Task: estimate the r2SCAN+rVV10 result for mercury hafnium chloride (Hg2HfCl5) (space group P-1).
Answer: heat of formation -1.47 eV/atom